Calculated properties

Formula & Space group & System & Theory & Remark & Result \\
\hline
the reaction HCOOH* → HCO* + OH* on Mo(321) precovered with 6.3 Br per nm² & - & 1.11 nm² cell & RPBE//rev-vdW-DF2 & - & ETS − E(separately adsorbed products) 1.98 eV; transition-state destabilisation relative to the clean surface, both energies referenced to the gas (positive = less stable) 1.32 eV \\
clean Rh(111) surface after uptake of 4.0 S atoms/nm² & - & removal of one surface atom as Rh(g), 0.75 nm² cell & r2SCAN+rVV10 & not checked against measurements; an upper bound; r2SCAN+rVV10's magnetism here may be an artefact & removal energy at the easiest site found, with any ligands taken from the surface 7.51 eV \\
GeTe & R3m, rhombohedral & polar rhombohedral structure, in uniaxial strain normal to (11-20), lateral lattice held & PBEsol & - & true stress at 1.2% tensile strain 1.25 GPa; true stress at 3% tensile strain 2.92 GPa \\
alpha-Al2O3 & R-3c, rhombohedral & Pd_{Al}, charge -1, spin 1, about C3 symmetry, nucleus: Al with 6 O at 1.84 to 2.01 Å, 2.8 Å from the atom with the most spin, mean of 3 alike & HSE06 & the isotropic part lacks core polarization & isotropic component of the aluminum-27 hyperfine interaction -2.81 MHz; ²⁷Al anisotropic hyperfine constant b (A∥ = a + 2b) 0.67 MHz \\
monoclinic-phase ZrO2(-111) after hydroxylation, with 2.3 nm⁻² terminal OH, 2.3 nm⁻² bridging OH and 2.3 nm⁻² H2O & - & etch step *Zr + *OH + HF(g) + HF(g) → *Zr-F + HF(g) + H2O(g) (HF turning OH into H2O, with a second HF as the proton's relay), 1.33 nm² cell & r2SCAN+rVV10 & not checked against measurements; a higher saddle may lie on the way; a lower path may exist; the saddle covers only a later part of the step & activation energy Ea referenced to the path's starting point 0.25 eV; TS energy relative to isolated reactants -1.83 eV; max(E_later − E_earlier) over all pairs of states on the reaction pathway, desorption included 1.56 eV \\
oxygen vacancy (V_O) close to the interface between amorphous Al2O3 and amorphous SiO2 & - & 2.6 Å into the amorphous Al2O3 from interface 1, total charge +2, reaction: H in the O vacancy + H on a nearby anion → the vacancy + H2 & HSE06 + transition-state theory with a kT/h prefactor & one path at one site in one model; the H2 is bound to the site; not checked against measurements & order of magnitude, log10(k/s⁻¹), of the forward rate with zero-point vibrational energy correction at 125 °C 9.0; order of magnitude, log10(k/s⁻¹), of the forward rate with zero-point vibrational energy correction at 400 °C 10.8 \\
SiH4 adsorbed on Ni-terminated δ-Ni2Si(100) (axes b < a < c) precovered with 5.7 Cl per nm² & - & 1.05 nm² cell & RPBE//rev-vdW-DF2 & the same calculation in rev-vdW-DF2 missed its lab check on clean surfaces & adsorption energy ΔE_ads (exothermic negative) -0.63 eV; adsorption energy penalty vs. the clean surface (positive = weaker binding) 0.47 eV \\
interstitial H atom close to the interface of amorphous Al2O3 with single-layer WSe2 & - & 0.4 Å into the monolayer WSe2 from interface 2, bonded to 1 O at charge +1, bonded to 1 Al at charge -1 & HSE06+D3(BJ) & one site in one model; one charge is only metastable; a charge may be bound only by the small cell; its depth differs with its charge; this method missed its lab check; includes rebonding & vertical level for charge 0 → +1 above the VBM of monolayer WSe2 0.19 eV; Franck-Condon shift in the final state of the 0 → +1 charge transition 2.29 eV; mass-weighted displacement ΔQ between charge states +1 and 0 3.8 amu^½ Å \\
splitting of Si(CH3)(OH)2–OSiH3 (a cluster mimicking low-k organosilica) at the Si–O bond by OH⁻ under aqueous conditions & - & 6 further explicit waters, etchant at 1 mol/L, associative path & ωB97M-V/SMD//B3LYP-D4 & this method missed its lab check & ΔE_elec of the reactant complex vs. separated reactants -83.1 kJ/mol; ΔE‡_el (separated reactants → TS1, Si-O bond formation) -27.4 kJ/mol; electronic energy of the adduct intermediate relative to the separated reactants -56.2 kJ/mol; electronic energy of the silicon–oxygen bond cleavage transition state (TS2) referenced to the infinitely separated reactants -42.5 kJ/mol; relative electronic energy of the product complex (separated reactants set to zero) -83.5 kJ/mol \\
c-BN & - & Cr_{B}, charge 0, spin 3/2, about C2v symmetry, nucleus: N with 3 B at 1.49 to 1.53 Å and 1 Cr at 1.81 Å, 1.81 Å from the atom with the most spin, mean of 2 alike & PBEsol on HSE06 geometries & - & ¹⁴N isotropic hyperfine coupling constant -1.81 MHz; ¹⁴N dipolar HFCC A_dip (A∥ = A_iso + 2A_dip) 1.13 MHz; ¹⁴N quadrupole coupling constant e²qQ/h -2.18 MHz; Voronoi spin population of the atom 0.068 electrons \\
amorphous oxide with a metal composition of In:Ga:Zn = 5:1:6 & - & metal with the most spin at an O vacancy holding one H (charge 0; with one electron trapped on metals) & LAK on r2SCAN geometries & not checked against measurements; a learned potential made the glass; the isotropic part lacks core polarization; such forms are almost never the stable ones; most sites may ionize in a larger cell; some sites aren't minima in HSE06; some sites have a separate and much higher structure than the next lower charge's & isotropic part of the ¹¹⁵In hyperfine tensor, mean over 9 sites where that is In 3953 MHz; ¹¹⁵In contact hyperfine constant (min over sites where that atom is In, N = 9) 1885 MHz; highest ¹¹⁵In Fermi contact hyperfine coupling over 9 sites where the metal in question is In 7740 MHz; scatter (1σ) of the isotropic ¹¹⁵In hyperfine coupling over 9 sites where that is In 1871 MHz; a_iso(¹¹⁵In), mean of 3 sites with 3 O bonded 3776 MHz; a_iso(¹¹⁵In), mean of 4 sites with 4 O bonded 2765 MHz \\
amorphous In-Ga-Zn oxide (In:Ga:Zn = 1:4:1) & - & O atom (bonded to 1 In and 2 Ga; 2.88 Å from the defect) at an O vacancy holding one H (charge -1; as H on metal; the missing O was bonded to 1 In and 3 Ga; nearest metals Ga at 1.8 Å, Ga at 2.0 Å, In at 2.5 Å, Ga at 2.5 Å and Ga at 3.1 Å) & LAK on r2SCAN geometries & such values missed their lab check; a learned potential made the glass; metals trap two of the electrons, and in HSE06 such forms are almost never as stable as charge +1 & oxygen-17 quadrupolar coupling C_Q 5.80 MHz \\
an intermediate of the gas-phase ligand exchange AlF3 + In(CH3)3 → Al(CH3)F2 + In(CH3)2F & - & singlet, with both the old and the new bonds & r2SCAN-D4//ωB97X-D3(BJ) & not checked against measurements & H_rel (298 K, separated reactants as zero) -144.2 kJ/mol \\
gas-phase dissociative electron attachment e⁻ + PMe2(NiPr2) → PMe(NiPr2)⁻ + CH3 & - & - & r2SCAN-D4//ωB97X-D3(BJ) & not checked against measurements & reaction threshold energy from thermochemistry at 0 K 2.19 eV \\
cluster of 4 W atoms on the clean rutile TiO2(110) surface & - & unreacted with the surface & PBEsol & the same calculation in r2SCAN+rVV10 missed its lab check; depends on the slab's thickness & E_upright/heaped − E_flat 0.29 eV \\
low-cristobalite SiO2(101) carrying 4.9 single (Q³) SiOH groups per 100 Å² & - & reaction O-SiH3* + H2Se → O-SiH2(SeH)* + H2 (co-reactant's ligand exchange; following O-H* + SiH3(NiPr2) → O-SiH3* + HNiPr2; the grafted Si is bonded to one O of the surface), 1.63 nm² cell & transition-state theory on rev-vdW-DF2//r2SCAN+rVV10 & r2SCAN+rVV10 missed its lab check on barriers & common logarithm of the rate coefficient in s⁻¹ for reaction from the adsorbed state at T = 300 °C -3.3; common logarithm of the rate coefficient in s⁻¹ for reaction from the adsorbed state at T = 400 °C -1.2 \\
Sr-doped monoclinic Hf0.25Zr0.75O2 (P21/c) with Sr on 6.25% of cation sites and charge-compensating vacancies on 3.12% of O sites & - & stress-free, one quasi-random Zr23Hf7Sr2O62 cell & r2SCAN & not checked against measurements & shortest pseudocubic lattice parameter 5.149 angstrom; intermediate pseudocubic lattice parameter 5.257 angstrom; largest of the three pseudocubic cell lengths 5.330 angstrom \\
dissociation of adsorbed Hf(NH2)I3 into adsorbed Hf(NH)I3 and H on the Hf/N-terminated HfN(100) surface & - & - & RPBE//rev-vdW-DF2 & - & activation energy from the adsorbed reactant 1.42 eV \\
C-type Sc2O3 & - & H_{i}, net spin 1 μB at charge 0 and 0 μB at charge -1 & HISS & one charge is never the lowest (negative U); such values missed their lab check & photoluminescence linewidth at 0 K for recombination of a conduction-band electron with the defect in charge state 0 0.72 eV; luminescence band width at 0 K for capture of a hole by the defect with charge -1 0.66 eV \\
amorphous In-Ga-Zn oxide (In:Ga:Zn = 10:1:1) & - & O atom (bonded to 4 In; 2.89 Å from the defect) at an O vacancy (charge 0; the missing O was bonded to 2 In and 1 Ga; nearest metals Ga at 1.5 Å, In at 1.6 Å, In at 2.3 Å, In at 3.2 Å and In at 3.5 Å) & r2SCAN & such values missed their lab check; a learned potential made the glass & oxygen-17 quadrupolar coupling C_Q -1.99 MHz; ηQ 0.88 \\
the aqueous conversion of [Hg(C2H3O2)2(H2O)4] (octahedral, singlet, ligand bound by 2 carboxyl O) to [Hg(C2H3O2)2(H2O)2] (seesaw, singlet, ligand bound by 2 carboxyl O) & - & balanced by liquid water; ligand, in any protonation state: acetate & ωB97M-V/SMD//B3LYP-D4 with 12 explicit outer waters and a learned potential's vibrations & not checked against measurements; unsure by about 10 kJ/mol & ΔG° at 25 °C 11.0 kJ/mol \\
hexagonal La2O3 & P-3m1, trigonal & Ge_{La}-Si_{La}, charge +1, spin 1/2, about C1 symmetry, nucleus: O with 1 Ge at 1.87 Å and 5 La at 2.76 to 3.01 Å, 1.87 Å from the atom with the most spin & HSE06 & this charge is never the stable one & principal component of A(¹⁷O) with the smallest absolute value -24.9 MHz; principal component of A(¹⁷O) with the second-largest magnitude -24.9 MHz; ¹⁷O HFC principal value Aii (greatest in magnitude) -91.6 MHz; core contribution to the ¹⁷O Fermi contact term 18.3 MHz \\
zinc-blende GaP & F-43m & Mn on Ga's site, net spin 4 μB at charge 0 and 5 μB at charge -1 & HSE06 & from an extrapolated curve; such barriers missed their lab check, and real ones can be far lower & hole capture barrier Eb (classical, CCD, initial charge state q = -1) 0.13 eV \\
pristine Ag(111) & - & ordered monolayer of the amine C18H39N (R-NH2 → RNH2*, R = octadecyl), 5.56 molecules per nm², 2 per cell & rev-vdW-DF2 & this kind of calculation missed its lab check; such tilts were far too large; not every molecule is bonded to the surface & average tilt of the tails away from the perpendicular to the surface 20.5 ° \\
amorphous ternary oxide containing gallium and zinc in a mole ratio of 1 to 5 & - & Zn atom (bonded to 4 O; 3.12 Å from the defect) at interstitial H (charge -1; as H on metal; nearest metals Zn at 1.6 Å, Ga at 2.6 Å, Zn at 2.7 Å, Zn at 3.0 Å and Ga at 3.0 Å) & LAK on r2SCAN geometries & such values missed their lab check; a learned potential made the glass; usually not the lowest form at this charge; includes a lasting rearrangement of the glass & ⁶⁷Zn quadrupolar coupling constant C_Q 21.0 MHz \\
Sc-substituted Pbca Hf0.75Zr0.25O2 (antipolar orthorhombic), Sc/(all cations) = 12.5%, compensating O vacancy site fraction = 3.12% & - & stress-free, one quasi-random Hf21Zr7Sc4O62 cell & PBEsol & not checked against measurements & energy referenced to the polar Pca21 structure -4.6 meV per formula unit \\
amorphous ternary oxide containing indium and zinc in a mole ratio of 1 to 3 & - & O atom (bonded to 1 In and 3 Zn; 3.57 Å from the defect) at interstitial H (charge -1; as a hydroxyl; nearest metals Zn at 2.4 Å, Zn at 2.9 Å, In at 2.9 Å, Zn at 2.9 Å and In at 3.0 Å) & r2SCAN & not checked against measurements; a learned potential made the glass; it may ionize in a larger cell; metals trap two of the electrons, and in HSE06 such forms are almost never as stable as charge +1; includes a lasting rearrangement of the glass; without the cell's charged background, about 0.2 eV higher per unit of positive charge; with the core hole its sign may differ & initial-state O 1s binding energy relative to the average for oxygen in the defect-free film -0.09 eV; initial-state O 1s core-level shift (CLS) from the same atom's binding energy in the pristine structure 0.15 eV \\
amorphous ternary oxide containing indium and zinc in a mole ratio of 1 to 2 & - & O atom (neighbours Zn at 1.91 Å (which has 4 O), Zn at 2.00 Å (5 O), In at 2.11 Å (6 O), Zn at 2.40 Å (5 O)), defect-free, quenched sample 3 & HSE06 ΔSCF on r2SCAN geometries & not checked against measurements; a learned potential made the glass & oxygen 1s core-level binding energy minus its mean value in the film without defects -0.89 eV \\
dissociation of adsorbed Ni(CH2CHCH2)2 into adsorbed Ni(CH2CHCH2) and CH2CHCH2 on the Al/Ni-terminated NiAl(110) surface bearing 5.3 C2H5 per nm² & - & 0.94 nm² cell & rev-vdW-DF2 & the layer has a lower arrangement that the search missed; the layer rearranges into a higher form than its reference, and a lower one may exist & r(Ni···C) of the scissile bond in the transition structure 2.60 angstrom; magnitude of the TS imaginary frequency with the slab atoms held fixed 76 cm-1; Bader charge on the adsorbate in the transition state (net) -1.07 e; ZPE correction to Ea,fwd -0.03 eV \\
amorphous ternary oxide containing indium and zinc in a mole ratio of 5 to 1 & - & O atom (bonded to 3 In; to 4 In without the defect; 1.87 Å from the defect) at interstitial H (charge +1; as a hydroxyl; nearest metals In at 2.6 Å, In at 2.7 Å, In at 2.7 Å, In at 2.8 Å and In at 2.8 Å) & LAK on r2SCAN geometries & such values missed their lab check; a learned potential made the glass & oxygen-17 quadrupolar coupling C_Q 3.82 MHz \\
polar orthorhombic (Pca21) Hf0.25Zr0.75O2 with Y on 6.25% of the cation sites and compensating vacancies on 1.56% of the O sites & - & stress-free, one quasi-random Zr23Hf7Y2O63 cell & LDA & - & a-axis length 5.215 angstrom; b-axis lattice constant 5.022 angstrom; unit-cell parameter c 5.051 angstrom \\
Sb substituting for Si at the coincidence interface of C54 TiSi2(001) with Ti-terminated TiN(111) & - & one solute atom per 1.38 nm², matched at 7:19 surface cells, rotated by 4.2°, TiN strained by -3.1% and -3.6%, with a the shortest axis and c the longest & r2SCAN & this method missed its lab check; an idealized interface, with no sites tried inside the TiN; may not be fully relaxed; the host has moments that may be an artifact; the interface was relaxed in a higher electronic state; the conductor would break within itself first & Rice-Wang change in cleavage work per impurity atom (negative when embrittling), impurity left on the TiSi2 side of the cleaved interface -1.06 eV; change in Griffith work of interfacial separation due to the solute, per unit area, solute on the TiSi2 free surface after cleavage -0.12 J/m^2 \\